aluminium oxide in R3m, rhombohedral
functional: DFT (PBEsol)
enthalpy of formation: -3.04 eV/atom
lab value: Al2O3 (α, R-3c): formation enthalpy = -1675.7 kJ/mol